Calculated properties

| Formula | Space group | System | Functional | Remark | Result |
|---|---|---|---|---|---|
| Sr3In2P4 | No. 58 | (001) face, 8.6 Å film | LDA | - | EA 3.47 eV |
| cubic NpPd3 | - | neutral missing palladium atom (v_Pd), 32-atom cell | PBEsol | - | DOS within ~0.4 eV of E_F 1.895 states/eV per atom; total spin moment per cell 0.000 Bohr magnetons; highest spin magnetic moment among all atomic sites 3.192 Bohr magnetons |
| La2Rh3NiAs4 | No. 115 | - | PBEsol | - | ΔH_f -0.95 eV/atom |
| YAgSn2Se4 | No. 10 | - | r²SCAN | - | cell length a 7.137 Å; lattice parameter b 4.170 Å; unit cell dimension c 7.362 Å |
| Y2ScGa6 | No. 191 | - | HSE06 | doubtful: it includes the strain energy of another functional's geometry | ΔH_f -0.67 eV/atom |
| RuSn2 | No. 140 | osmium incorporated on the ruthenium sublattice (Os_Ru), 25% Os | WC | - | DOS within ~0.4 eV of E_F 0.660 states/eV per atom |
| TiIrAu | - | slab cut parallel to the (100) plane, about 13 Å thick (on the ordered crystal's own axes), with Ag for the outermost Au | PBEsol | - | average nearest-neighbor distance 2.638 Å; thickness d from the bottommost to the topmost atom 11.74 Å; substituent–host nearest-neighbor distance in the film 2.787 Å |
| Zr3TaN2 | No. 63 | neutral missing nitrogen atom (v_N) (next to 1 Ta and 5 Zr), 24-atom cell, from the pure elements | r²SCAN | - | energy of formation 4.17 eV |